Simulation summary

Compound  Space group  System  Functional  Remark  Result
wet-etch step in which HCl in water breaks the Ga-N bond of the GaN cluster model Ga(OH)2(H2O)-NHGa(OH)2(H2O)  -  reactants plus 3 explicit H2O, preformed etchant complex conc. 1 M, incoming group attaches to the metal first  LC-ωPBE-D3(BJ)/SMD//B3LYP-D4  this method missed its lab check; the change with temperature is unreliable; the metal has fewer neighbors than in many solids, so may react far more easily than its film; the metal may hold too few waters; ωB97M-V's barriers on metals are below measured ones; forms with a further bridge, which can be much lower, were left out  log10 of the Eyring rate per bond in s⁻¹ (80 °C, 1 mol/L of preassociated etchant) 3.6
wz-GaN:Li,Si with 4.17% Li and 8.33% Si as percentages of all cation sites  -  unstressed single-domain crystal, disorder represented by a single Ga42Si4Li2N48 quasirandom cell  LDA  not checked against measurements  elastic constant C11 355 GPa; elastic constant C12 132 GPa; elastic constant C13 98 GPa; elastic constant C33 399 GPa; elastic constant C44 96 GPa
amorphous 2:1:1 indium-gallium-zinc oxide  -  O atom (bonded to 3 In; 3.39 Å from the defect) at interstitial H (charge +1; as a hydroxyl; nearest metals Ga at 2.3 Å, In at 2.4 Å, Ga at 2.5 Å, Ga at 2.8 Å and In at 3.0 Å)  r2SCAN  not checked against measurements; a learned potential made the glass; without the cell's charged background, about 0.2 eV higher per unit of positive charge; with the core hole its sign may differ  initial-state O 1s binding-energy shift (relative to its element's mean in the defect-free film) -0.16 eV; initial-state O 1s binding-energy shift (relative to the same atom without the defect) 0.15 eV
substitutional Ru at a site 3.9 Å below the Pd(100) surface  -  -  rev-vdW-DF2  this method missed its lab check on pure metals  substitution energy (Ru taken from solid Ru, Pd returned to solid Pd) 0.43 eV
D022 Al3Ti  -  D0_22 structure  TASK  not checked against measurements  ballistic conductance per area (across the (001) plane) 0.500 ×10¹⁵ S/m²; ballistic conductance per area (across the (100) plane) 0.547 ×10¹⁵ S/m²; ballistic conductance per area (across the (110) plane) 0.493 ×10¹⁵ S/m²; ballistic conductance per area (across the (101) plane) 0.542 ×10¹⁵ S/m²; ballistic conductance per area (across the (111) plane) 0.504 ×10¹⁵ S/m²; ballistic conductance per area (mean over all planes) 0.524 ×10¹⁵ S/m²
ScF3(100) at its fivefold site  -  reaction Sc* + F* + Hacac(g) → Sc(acac)* + HF(g) at a top Sc atom (originally bonded to 5 F), 1.62 nm² supercell  r2SCAN+rVV10  not checked against measurements  reaction energy of the ligand's uptake -0.88 eV
NH adlayer on the Al-terminated Al3Ta (110) facet  -  supercell area of 1.4 nm²  r2SCAN+rVV10//rev-vdW-DF2  not checked against measurements  mean formation energy per adsorbate (0.7 per nm², against NH3(g) and H2(g)) -0.91 eV; mean formation energy per adsorbate (2.2 per nm², against NH3(g) and H2(g)) -0.92 eV; mean formation energy per adsorbate (4.3 per nm², against NH3(g) and H2(g)) -0.81 eV
H-covered Si(100) at 6.8 H atoms/nm², starting from the clean p(2×2) buckled-dimer surface  -  reaction 1/2 H2(g) → H(surface), 1.18 nm² supercell  rev-vdW-DF2//r2SCAN+rVV10  r2SCAN+rVV10 missed its lab check on metals  mean reaction energy (from zero up to this coverage) -0.95 eV; mean reaction energy (from 5.1 per nm² up to this coverage) -0.98 eV
V_O-2H complex in a-InGaO with In:Ga = 1:2  -  averaged across sites  HSE06 (relaxed in HSE06)  a learned potential made the glass; not checked against measurements; the RPA puts such levels lower in energy  transition level below conduction band (+2/0) -0.35 eV; transition level below conduction band (+2/0, after any downhill hop at each charge) -0.30 eV
thermal ALD of Mo on Mo(321) from MoOCl4, then CH3OH  -  doses: 10 Pa for 2 s then 100 Pa for 10 s, with 5 s purges  a mean-field microkinetic model on RPBE//rev-vdW-DF2 (worse than guessing on published processes)  this model missed its lab check; every site acts as a step edge in the model; saturation is unsure, as dense layers rebuild the surface; no growth of Mo, with solid MoCl2 favoured; that may be false, as this functional puts deposition too far uphill; not yet steady  net Mo growth per cycle (100 °C) 0.00 atoms/nm²
Ga(NEt2)3 adsorbed on bare Cu(111)  -  coverage 0.67 per nm², intact  r2SCAN+rVV10  -  net Bader charge on the adsorbate -0.21 e; work function change on adsorption -1.07 eV
underdense amorphous InGaZnO4 of density 5.53 g/cm³  -  O atom (bonded to 2 Ga and 2 Zn; 2.82 Å from the defect) at interstitial H (charge -1; as a hydroxyl; nearest metals Ga at 2.4 Å, Ga at 2.5 Å, Zn at 2.5 Å, Zn at 2.7 Å and In at 2.9 Å)  r2SCAN  such values missed their lab check; a learned potential made the glass; metals trap two of the electrons, and in HSE06 such forms are almost never as stable as charge +1; includes a lasting rearrangement of the glass; the sign means little, as η is near 1  quadrupole coupling C_Q of ¹⁷O -2.31 MHz; field-gradient asymmetry η 0.99
wz-ZnO:Li,B with 16.7% Li and 16.7% B as percentages of all cation sites  -  stress-free, Zn32Li8B8O48 SQS supercell, one configuration  HSE06 on r2SCAN+rVV10 geometries  this method missed its lab check  calculated band gap (counting any defect levels) 3.02 eV
aqueous oxidation of the Si-Si bond of SiH(OSiH3)(SiH3)-SiH3 (a cluster model of silicon's native oxide) by peracetic acid  -  with 3 extra water molecules treated explicitly, 1 mol L⁻¹ etchant, oxidation via a multistep mechanism  r2SCAN-D4/SMD//B3LYP-D4  this method missed its lab check; the change with temperature is unreliable  log10 of the Eyring rate per bond in s⁻¹ (80 °C, 1 mol/L of etchant) 3.2
CH3C(CH2)(CH3)N adsorbate on a tetragonal MoSi2(112) slab with Si termination and a pre-existing Si adlayer of 16.9 atoms/nm²  -  supercell area of 1.24 nm²  optB88-vdW//rev-vdW-DF2  the same calculation in rev-vdW-DF2 missed its lab check on clean surfaces; the surface itself rearranges; the layer rearranges into a lower form than its reference  formation energy (against CH4(g), NH3(g) and H2(g)) 1.25 eV; change in adsorption energy from the clean surface (positive if weaker) -0.47 eV
amorphous SiO2 with 4.1 OH per nm²  -  C atom (in CH3In; bonded to 3 H and In) of the adsorbed product of the step O-H* + O-InMe2* → (O)2InMe* + CH4 (earlier: InMe3 binds at O-H and loses Me as CH4), coverage 0.69 per nm²  r2SCAN ΔSCF on r2SCAN+rVV10 geometries  its lab check passed, but had no case like this; one small patch, and a learned potential made the glass; the surface is metastable, as it has a lower form; the product may have lower forms  core-level C 1s binding energy (from the vacuum level of the adsorbate-free surface, calibrated to one measured line) 290.49 eV
monoclinic HfO2  P21/c  B_i defect, total magnetic moment 1 μB for q = -2 and 0 μB for q = -3, metastable configuration at q = -2  DD-r2SCAN  one charge is never the lowest (negative U); the host also self-traps holes; such values missed their lab check  emission width at 0 K (hole capture at charge -3) 0.48 eV
displacement of one H2O from [Ni(H2O)6]²⁺(aq) by C2F3O2⁻(aq) to form [Ni(C2F3O2)(H2O)5]⁺(aq)  -  ligand, in any protonation state: trifluoroacetate  ωB97M-V/C-PCM//B3LYP-D4 with no outer waters  the same calculation in ωB97M-V/SMD missed its lab check  log10 of the binding constant at 25 °C 6.8
unsupported 5-cation-layer Hf0.5Zr0.5O2 (101) slab cleaved from the tetragonal P42/nmc phase  -  (hkl) in the 3.6 × 3.6 × 5.2 Å cell setting, Hf/Zr ordered in alternate planes, 2×1 in-plane supercell, no adsorbates  r2SCAN+rVV10  not checked against measurements  surface stress along the cell's 14.32 Å edge (positive if tensile) 5.72 N/m; surface stress perpendicular to the cell's 14.32 Å edge (positive if tensile) 4.90 N/m; magnitude of the shear surface stress along the cell's 14.32 Å edge 0.04 N/m
atomic fluorine overlayer on the ruthenium (0001) surface  -  supercell area of 1.02 nm²  r2SCAN+rVV10//rev-vdW-DF2  -  mean formation energy per adsorbate (15.7 per nm², against F2(g)) -2.89 eV; mean formation energy per adsorbate (19.6 per nm², against F2(g)) -2.44 eV
thermal ALD of RuAl on Al-terminated RuAl(100) from Ru(chd)(CO)3, then Al(CH3)3  -  doses: 10 Pa for 2 s then 100 Pa for 10 s, with 5 s purges, chd: 1,3-cyclohexadiene  a mean-field microkinetic model on r2SCAN+rVV10//rev-vdW-DF2 (worse than guessing on published processes)  this model missed its lab check; growth from the precursor alone may be false; the model has no sink for the precursor's carbon, so any that stays limits growth; the cycles deposit an excess of the co-reactant's metal, with solid Al2O3 favoured; the co-reactant alone keeps depositing its own metal  net Al growth per cycle (400 °C) 67 atoms/nm²; net Ru growth per cycle (400 °C) 0.00 atoms/nm²
clean (111) surface of platinum  -  reaction HfCp2Cl2 → C10H9Cl2Hf* + H* (by C-H scission; HfCp2Cl2 = dichlorobis(cyclopentadienyl)hafnium), surface cell area 1.07 nm²  rev-vdW-DF2//r2SCAN+rVV10  r2SCAN+rVV10 missed its lab check on barriers; a lower path may exist; a lower, reacted state exists; its electronic state is in doubt  activation barrier (from the adsorbed state) 0.48 eV
alpha-Al2O3  R-3c  La_Al defect, charge +1, spin 1/2, about C1 symmetry, nucleus: O with 4 Al at 1.84 to 1.99 Å, 2.75 Å from the atom with the most spin  DD-PBE0 on HSE06 geometries  -  isotropic ¹⁷O hyperfine coupling a -4.33 MHz; axial ¹⁷O hyperfine coupling b (A∥ = a + 2b) -4.21 MHz; quadrupole coupling eQVzz/h of ¹⁷O 2.28 MHz; net spin on the atom (in its Voronoi cell) 0.022 electrons
m-ZrO2 (-111) slab in vacuum (P21/c, 2 cation layers)  -  unpassivated  r2SCAN+rVV10  not checked against measurements  surface stress along the cell's 6.76 Å edge (positive if tensile) 3.59 N/m; surface stress perpendicular to the cell's 6.76 Å edge (positive if tensile) 2.34 N/m; magnitude of the shear surface stress along the cell's 6.76 Å edge 0.00 N/m
amorphous Ga2O3  -  Ga atom (bonded to 5 O at 1.84 to 1.99 Å), melt-quench model no. 3, without defects  HSE06 on r2SCAN geometries  such values missed their lab check; a learned potential made the glass  quadrupole coupling C_Q of ⁷¹Ga -17.5 MHz
180° domain wall on (010) in ferroelectric orthorhombic Pca2_1 Hf0.5Zr0.5O2 with Be substituted for Hf at the wall  -  sign change of the tetragonal order parameter at a locally Pbca wall, polar sheets in register, layer-by-layer cation order along c, charge -2 defect at (x, y, z) = (0, 0, 0) of the nonpolar parent cell, one every 53 Å² of wall, O crosses the metal plane during wall migration  r2SCAN on r2SCAN+rVV10 geometries  not checked against measurements; uncorrected for its images' field, which can attract the wall  barrier for the wall to step through the defect (easier direction) 0.893 eV; barrier for the wall to step through the defect (harder direction) 0.924 eV; highest overall climb for the wall to pass the defect (easier direction) 0.914 eV; highest overall climb for the wall to pass the defect (harder direction) 0.924 eV
Ti atom inserted into amorphous Ta4N  -  initial guess: largest voids, structure relaxed, mean across sites  r2SCAN  this method missed its lab check; a learned potential made the glass; single hops understate the barrier to diffusion  barrier of the easiest single hop 2.24 eV; solution energy at the easiest hop's saddle (against bulk Ti) 1.97 eV
the reaction 3 Mo(C6H6)2(g) + 2 SiH3Cl(g) → Mo3Si(s) + 6 C6H6(g) + SiCl2(g) + 3 H2(g)  -  -  CCSD(T) with measured sublimation enthalpies and rev-vdW-DF2's formation energy of the solid  -  reaction enthalpy at 298 K -4.98 eV
EtOH adsorbed on bare GaAs(110)  -  molecular adsorption, coverage 0.74 nm⁻²  r2SCAN+rVV10  this method missed its lab check  adsorption energy (negative if bound) -1.10 eV
dissociative ionization of gas-phase AlFI by electron impact to give AlF⁺ + I + 2e⁻  -  -  PBE0-D3(BJ)//ωB97X-D3(BJ)  not checked against measurements  thermochemical threshold energy at 0 K 11.23 eV
a-Ta2O5 with a surface OH coverage of 4.7 per nm²  -  reaction C5H13O2Si* + H2 → C5H14O2Si + H* at a full inhibitor layer of trimethoxy(propyl)silane (bound by Si(nPr)(OMe)3 + H* → SiC5H13O2* + CH4O; 1.6 per nm²), surface cell area 1.27 nm², p = 10 Pa  transition-state theory on r2SCAN+rVV10  this method missed its lab check on layers' densities and losses; one patch of a glass that a learned potential made; the slab has a lower form  Arrhenius activation energy of the reaction from the adsorbed state (250 °C) 2.31 eV; log10 of the prefactor of the reaction from the adsorbed state in s⁻¹ (250 °C) 11.2; log10 of the rate constant of the reaction from the adsorbed state in s⁻¹ (250 °C) -11.0; log10 of the reverse rate constant in s⁻¹ (250 °C) 3.5; Arrhenius activation energy of desorption of the gaseous product (250 °C) 1.07 eV; log10 of the prefactor of desorption of the gaseous product in s⁻¹ (250 °C) 19.1
the reaction star-C4* → CCC* + C* on Al/Ir-terminated IrAl(110)  -  star-C4: three bare carbon atoms around a fourth  harmonic transition-state theory on r2SCAN+rVV10//rev-vdW-DF2  the same calculation in rev-vdW-DF2 missed its lab check on barriers  log10 of the forward rate constant in s⁻¹ (200 °C) 5.4; log10 of the forward rate constant in s⁻¹ (300 °C) 6.8; log10 of the forward rate constant in s⁻¹ (400 °C) 7.8; log10 of the backward rate constant in s⁻¹ (300 °C, per site at unit coverages) -1.3